{"compound": "gaseous Ni(EtCp)H", "system": "name: (ethylcyclopentadienyl)hydridonickel", "method": "ωB97X-D3(BJ)", "min. Ni-C distance (centre to ligand) [angstrom]": 2.163, "max. central atom-ligand distance d(Ni-C) [angstrom]": 2.196, "central atom–ligand distance d(Ni–H) [angstrom]": 1.540, "EtCp-Ni-H angle [degrees]": 145}
{"compound": "gas-phase dissociation AlMe(tBu)⁺ → Al(tBu)⁺ + CH3", "method": "ωB97M-V//ωB97X-D3(BJ)", "remark": "not checked against measurements", "ΔE_diss(0 K) [eV]": 2.85}
{"compound": "hydroxylated α-Al2O3(0001), with 15.3 bridging OH per nm²", "system": "F atom (in a molecule with no bond to the surface; bonded to C; one of 6 alike) of intact adsorbed hexafluoroacetylacetone (enol), coverage 0.73 per nm²", "method": "r2SCAN+rVV10", "remark": "at best metastable, as a reacted form is lower", "internuclear distance of the fluorine-carbon bond [angstrom]": 1.35, "Δz above the uppermost heavy atom of the adsorbate-free surface [angstrom]": 4.6}
{"compound": "a-SiO2 (4.1 OH/nm²)", "system": "benzenethiol adsorbed, 1.45 nm² cell", "method": "r2SCAN+rVV10", "remark": "one patch of a glass that a learned potential made; the slab has a lower form", "shortest distance from the molecule's S to the surface's H [angstrom]": 2.16, "shortest distance from the molecule's H to the surface's O [angstrom]": 2.23, "total Bader charge of the adsorbed molecule [e]": 0.08}
{"compound": "amorphous oxide with a metal composition of In:Ga:Zn = 3:1:2", "system": "In atom (bonded to 5 O and 1 H; to 5 O without the defect; 1.92 Å from the defect) at interstitial H (charge -1; as H on metal; nearest metals Zn at 1.7 Å, In at 1.9 Å, Ga at 2.4 Å, Zn at 3.2 Å and In at 3.3 Å)", "method": "r2SCAN", "remark": "such values missed their lab check, which had only other elements; a learned potential made the glass; usually not the lowest form at this charge", "nuclear quadrupole interaction constant C_Q(¹¹⁵In) [MHz]": 122, "quadrupolar asymmetry": 0.73}
{"compound": "CH3C(CH2)CH3* on Ru(0001)", "method": "detailed balance with unit sticking on rev-vdW-DF2", "remark": "this method missed its lab check on binding energies", "base-10 logarithm of the desorption rate constant in s⁻¹ at 200 °C": 1.7, "base-10 logarithm of the desorption rate constant in s⁻¹ at 300 °C": 4.5, "base-10 logarithm of the desorption rate constant in s⁻¹ at 400 °C": 6.4}
{"compound": "reaction Co(acac)3(g) + 2 SiH3N(CH3)2(g) → CoSi2(s) + 2 HN(CH3)2(g) + 2 CH3CCH(g) + 3 CH2CO(g) + 3 CO(g) + 11/2 H2(g)", "system": "acac: acetylacetonate", "method": "ωB97M-V with measured sublimation enthalpies and rev-vdW-DF2's formation energy of the solid", "remark": "this method missed its lab check", "enthalpy change of the reaction at 298 K [eV]": 9.81}
{"compound": "the gas-phase reaction cyclo[C(CHCH3)CHCHCHCH] → cyclo[C(CCH2)CHCHCHCH] + H2", "method": "rev-vdW-DF2//PBE0-D3(BJ)", "remark": "not checked against measurements", "reaction enthalpy at 298 K [kJ/mol]": 154.4}